Relaxed structures from a DFT study of a free-standing (101) film of 6 cation layers cut from tetragonal (P42/nmc) ZrO2; indexed on a 3.6 × 3.6 × 5.2 Å cell, 1×2 cell, bare, doped with 1 Si for Zr per 91 Å² cell

They can include metastable forms, forms that only their symmetry keeps from distorting, and reference structures, such as a clean host or a free molecule. Many lattices were held, and may come from another functional. Learned potentials proposed many of the starting structures, and made any amorphous part.

A film (96 O, 1 Si and 47 Zr atoms), relaxed in r2SCAN+rVV10:
144
Lattice="7.1895 0 0 7.1895 12.6494 0 0 0 30.7" pbc="T T F"
O 3.26 0.092 7.021
O 3.884 6.448 7.038
O 7.037 0.227 7.133
O 7.367 6.54 7.104
O 9.099 3.729 7.323
O 12.477 10.03 7.332
O 5.53 3.668 7.364
O 8.821 9.992 7.361
Zr 3.717 4.641 7.938
Zr 1.951 1.351 8.047
Zr 7.339 4.673 7.962
Zr 5.215 7.709 8.049
Zr 7.039 10.991 7.956
Zr 10.65 10.955 7.956
Zr 5.606 1.484 8.09
Zr 8.771 7.793 8.08
O 3.689 2.224 8.599
O 10.67 8.59 8.569
O 7.332 2.304 8.668
O 7.048 8.59 8.702
O 5.5 5.853 8.903
O 9.118 5.886 8.874
O 8.887 12.158 8.922
O 12.422 12.211 8.857
O 3.682 4.416 10.02
O 7.298 4.452 10.039
O 7.053 10.77 10.014
O 10.702 10.741 10.051
O 1.892 1.639 10.328
O 5.486 1.673 10.296
O 5.257 7.976 10.323
O 8.916 8.006 10.305
Zr 3.675 2.547 10.895
Zr 7.297 2.563 10.913
Zr 5.362 5.685 10.949
Zr 8.95 5.685 10.932
Zr 7.079 8.877 10.914
Zr 10.69 8.879 10.906
Zr 12.611 12.008 10.92
Zr 9.009 12.016 10.97
O 3.63 0.206 11.534
O 7.207 0.241 11.537
O 7.156 6.62 11.452
O 10.749 6.487 11.613
O 5.473 3.793 11.79
O 9.042 3.783 11.788
O 8.849 10.129 11.808
O 12.562 10.12 11.819
O 10.686 8.679 12.934
O 3.675 2.336 12.975
O 7.257 2.386 12.996
O 7.125 8.685 13.065
O 5.459 5.927 13.282
O 8.86 5.908 13.269
O 9.006 12.273 13.302
O 12.611 12.265 13.312
Zr 7.168 6.822 13.843
Zr 3.622 0.483 13.853
Zr 7.208 0.507 13.875
Zr 5.37 3.655 13.872
Zr 8.984 3.652 13.887
Zr 10.752 6.741 13.884
Zr 9.001 9.926 13.892
Zr 12.577 9.949 13.902
O 3.583 4.594 14.089
O 7.19 10.809 14.485
O 10.778 10.796 14.459
O 7.184 4.374 14.705
O 1.85 1.788 14.773
O 5.454 1.803 14.782
O 9.121 8.02 14.784
O 5.134 8.051 14.779
O 7.125 6.733 15.849
O 3.67 0.281 15.902
O 7.239 0.324 15.955
O 10.739 6.299 16.144
O 8.981 10.198 16.211
O 12.586 10.209 16.221
O 5.012 4.035 16.277
O 9.362 3.991 16.279
Zr 1.822 1.595 16.829
Zr 5.421 1.561 16.838
Si 3.577 4.744 16.789
Zr 5.39 7.905 16.839
Zr 8.933 7.884 16.846
Zr 7.192 11.083 16.81
Zr 10.773 11.069 16.787
Zr 7.129 4.831 16.857
O 7.209 2.64 17.2
O 10.749 8.723 17.379
O 7.166 8.805 17.426
O 3.629 2.149 17.586
O 8.595 6.09 17.743
O 9.053 12.336 17.672
O 12.66 12.338 17.708
O 5.68 6.119 17.757
O 3.573 4.661 18.479
O 7.27 10.934 18.9
O 10.843 10.903 18.876
O 7.104 4.55 19.004
O 1.735 1.823 19.121
O 5.522 1.84 19.149
O 5.34 8.195 19.178
O 8.958 8.16 19.182
Zr 3.617 2.718 19.645
Zr 10.741 9.031 19.749
Zr 7.232 2.696 19.782
Zr 5.322 5.866 19.75
Zr 8.829 5.859 19.754
Zr 7.148 9.05 19.752
Zr 9.102 12.158 19.756
Zr 12.669 12.19 19.796
O 3.681 0.476 20.267
O 7.305 0.357 20.446
O 10.675 6.649 20.351
O 7.078 6.772 20.387
O 5.115 4.007 20.602
O 9.05 3.955 20.576
O 9.105 10.281 20.658
O 12.67 10.327 20.679
O 3.491 2.521 21.757
O 7.048 2.573 21.798
O 10.917 8.806 21.798
O 7.301 8.879 21.794
O 8.828 6.072 22.009
O 9.171 12.417 22.037
O 5.283 6.146 22.083
O 12.655 12.538 22.081
Zr 7.421 0.573 22.598
Zr 10.558 6.898 22.577
Zr 7.018 7.011 22.648
Zr 3.749 0.762 22.661
Zr 5.244 3.776 22.709
Zr 8.851 3.753 22.677
Zr 9.15 10.043 22.721
Zr 12.707 10.068 22.756
O 3.438 4.725 23.316
O 7.076 4.695 23.329
O 7.327 11.086 23.311
O 10.91 10.936 23.387
O 1.624 1.87 23.535
O 9.155 8.156 23.555
O 5.072 2.017 23.679
O 5.698 8.27 23.661

A film (96 O, 1 Si and 47 Zr atoms), relaxed in r2SCAN+rVV10:
144
Lattice="7.1895 0 0 7.1895 12.6494 0 0 0 30.6" pbc="T T F"
O 3.281 0.066 6.98
O 3.899 6.46 6.988
O 7.01 0.204 7.114
O 7.361 6.57 7.09
O 5.532 3.644 7.338
O 9.115 3.79 7.266
O 8.83 10.003 7.334
O 12.465 10.031 7.324
Zr 3.724 4.661 7.893
Zr 7.354 4.685 7.924
Zr 10.635 10.952 7.944
Zr 1.954 1.321 7.997
Zr 5.218 7.72 8
Zr 7.054 10.976 7.976
Zr 5.622 1.501 8.053
Zr 8.759 7.83 8.069
O 3.671 2.194 8.571
O 7.372 2.309 8.612
O 10.673 8.581 8.569
O 7.03 8.654 8.639
O 5.503 5.851 8.853
O 9.12 5.923 8.85
O 8.877 12.207 8.893
O 12.443 12.154 8.857
O 3.685 4.404 9.971
O 7.307 4.448 9.988
O 10.505 10.721 10.047
O 7.254 10.771 10.077
O 5.509 1.721 10.207
O 5.279 7.957 10.262
O 8.876 8.078 10.3
O 1.886 1.606 10.377
Zr 3.685 2.54 10.854
Zr 7.306 2.573 10.892
Zr 5.35 5.681 10.894
Zr 8.944 5.7 10.898
Zr 7.03 8.867 10.895
Zr 10.711 8.862 10.901
Zr 12.626 12.033 10.874
Zr 9.009 12.009 11.006
O 3.725 0.24 11.5
O 7.13 0.258 11.529
O 10.732 6.535 11.471
O 7.16 6.568 11.468
O 12.494 10.177 11.646
O 5.472 3.796 11.75
O 9.043 3.828 11.773
O 8.969 10.068 12.172
O 3.671 2.392 12.942
O 6.8 8.64 12.906
O 11.073 8.609 12.893
O 7.257 2.394 12.976
O 9.023 12.579 13.064
O 5.369 5.924 13.222
O 8.952 6.007 13.271
O 12.604 12.09 13.446
Zr 3.626 0.518 13.811
Zr 7.218 0.487 13.821
Zr 5.395 3.649 13.839
Zr 7.135 6.845 13.803
Zr 10.783 6.824 13.811
Zr 12.521 9.898 13.793
Zr 8.977 3.661 13.861
Si 8.973 9.985 13.861
O 3.6 4.521 14.428
O 7.184 4.532 14.438
O 7.569 10.739 14.373
O 10.409 10.695 14.371
O 8.945 8.431 14.506
O 1.872 1.799 14.748
O 5.442 1.757 14.692
O 5.331 7.997 14.801
O 3.66 0.278 15.867
O 7.24 0.294 15.877
O 7.327 6.71 15.866
O 10.531 6.68 15.87
O 12.58 10.358 15.944
O 5.394 3.921 16.166
O 8.982 3.934 16.19
O 8.981 10.137 16.56
Zr 3.589 4.783 16.748
Zr 1.825 1.6 16.798
Zr 5.414 1.574 16.773
Zr 7.203 4.804 16.756
Zr 5.375 7.908 16.808
Zr 8.959 7.989 16.765
Zr 7.193 11.079 16.761
Zr 10.768 11.076 16.778
O 3.626 2.465 17.337
O 7.21 2.458 17.348
O 7.067 8.823 17.378
O 10.855 8.803 17.369
O 5.333 6.045 17.587
O 8.899 6.051 17.713
O 12.649 12.344 17.655
O 9.067 12.395 17.671
O 3.58 4.611 18.832
O 7.062 4.604 18.84
O 7.249 10.948 18.861
O 10.864 10.939 18.859
O 8.955 8.242 19.037
O 5.415 1.842 19.112
O 1.836 1.875 19.116
O 5.362 8.113 19.198
Zr 3.63 2.723 19.724
Zr 7.216 2.717 19.684
Zr 5.287 5.857 19.738
Zr 8.893 5.851 19.741
Zr 7.157 9.048 19.715
Zr 10.757 9.047 19.703
Zr 12.692 12.172 19.737
Zr 9.074 12.183 19.751
O 3.693 0.411 20.349
O 7.288 0.44 20.324
O 7.122 6.727 20.344
O 10.653 6.754 20.329
O 5.266 3.965 20.634
O 8.905 3.989 20.599
O 9.08 10.311 20.628
O 12.691 10.284 20.61
O 7.093 2.568 21.733
O 3.444 2.524 21.786
O 7.322 8.85 21.772
O 10.901 8.876 21.751
O 5.258 6.149 21.953
O 12.723 12.435 21.985
O 9.089 12.501 22.041
O 8.875 6.139 22.075
Zr 3.808 0.608 22.561
Zr 7.352 0.718 22.599
Zr 6.984 6.948 22.573
Zr 10.607 7.014 22.597
Zr 5.247 3.741 22.694
Zr 8.854 3.771 22.693
Zr 9.115 10.089 22.709
Zr 12.732 10.063 22.687
O 3.492 4.705 23.315
O 7.031 4.735 23.289
O 7.308 11.014 23.32
O 10.923 11.063 23.287
O 5.231 1.864 23.524
O 1.484 1.977 23.62
O 5.586 8.202 23.552
O 9.268 8.277 23.603
